formula; symmetry; case; theory; remark; result
Ag2HgGeSe2Te2; C2; -; r2SCAN; -; theoretical gap between the highest occupied and lowest unoccupied levels 0.112 eV
CsNaPH; P3m1, No. 156; substitutional Ge impurity at the P site, 25% Ge doping; HSE03; doubtful: the cells may differ in a second way, such as a distortion that only some of them made, so their differences needn't come from the stated change; theoretical gap between the highest occupied and lowest unoccupied levels 0.317 eV
chalcopyrite zinc germanium arsenide; -; substitutional Ta impurity at the Ge site, 1-in-8 replacement; TASK; -; theoretical gap between the highest occupied and lowest unoccupied levels 0.358 eV
lead(II) oxide; I4/m, No. 87; substitutional Cu impurity at the Pb site, 1-in-12 replacement; HSE06; -; "theoretical gap between the highest occupied and lowest unoccupied levels 2.059 eV; net spin magnetisation per cell 1 Bohr magnetons; maximum spin magnetic moment on a single atom 0.708 Bohr magnetons"
Mo3VTe8; P-6m2, No. 187; substitutional Sb impurity at the Te site (site 3 of 4), 1-in-24 replacement; HSE06; doubtful: the moment doesn't fit the electron count, so bands are partly filled on this k-mesh; "theoretical gap between the highest occupied and lowest unoccupied levels 0.000 eV; net spin magnetisation per cell 2.5 Bohr magnetons; maximum spin magnetic moment on a single atom 1.496 Bohr magnetons"
CaCr2Se4; P2/m, No. 10; substitutional Mn impurity at the Cr site (site 2 of 2), 1-in-8 replacement; PBEsol; -; theoretical gap between the highest occupied and lowest unoccupied levels 0.000 eV
In7NP6; Imm2, No. 44; neutral missing In atom (site 3 of 4), supercell of 28 atoms; r2SCAN+D3(BJ); doubtful: the moment doesn't fit the electron count, so bands are partly filled on this k-mesh; theoretical gap between the highest occupied and lowest unoccupied levels 0.000 eV
In6PAs2Sb3; P3m1, No. 156; substitutional C impurity at the P site, 1-in-4 replacement; vdW-DF; -; theoretical gap between the highest occupied and lowest unoccupied levels 0.000 eV